Simulation summary

We ran PBEsol on Hf2NiGa (P4/mmm, #123) (remark: without LO-TO splitting) and found that its highest phonon wavenumber at q = 0 (without LO–TO splitting) is 193 1/cm.
When NiAlGe (F-43m, #216) (+2.4% uniaxial strain along [110], other dimensions held) is calculated with HSE06 (remark: without LO-TO splitting), the highest phonon wavenumber at q = 0 (without LO–TO splitting) is 282 1/cm.
We ran HSE06 on MgYSn2 (P4/mmm, #123) (remark: without LO-TO splitting) and found that its highest phonon wavenumber at q = 0 (without LO–TO splitting) is 208 1/cm.
When HfWSi2C4 (P3m1, #156) is calculated with r²SCAN (remark: without LO-TO splitting), the highest phonon wavenumber at q = 0 (without LO–TO splitting) is 766 1/cm.
When RaHfO3 (Pm-3m, #221) is calculated with LDA (remark: without LO-TO splitting), the highest phonon wavenumber at q = 0 (without LO–TO splitting) is 504 1/cm.
When GaGeP (P3m1, #156) (+1.5% shear strain between [0001] and [11-20]) is calculated with r²SCAN (remark: without LO-TO splitting), the highest phonon wavenumber at q = 0 (without LO–TO splitting) is 378 1/cm.
When Ti3MoIr2 (Cmmm) (+1% biaxial strain in the (001) plane) is calculated with PBEsol (remark: without LO-TO splitting), the highest phonon wavenumber at q = 0 (without LO–TO splitting) is 290 1/cm.
When Zr2Al (I4/mcm, #140) is calculated with r²SCAN (remark: without LO-TO splitting), the highest phonon wavenumber at q = 0 (without LO–TO splitting) is 363 1/cm.